Simulation summary

Within DFT (LDA), a neutral S interstitial in MnSnIn4S8 (R3m) (28-atom cell, from the pure elements) (remark: not the ground state; doubtful: it includes the strain energy of another functional's geometry) is found to have a ΔEf of 0.3 eV.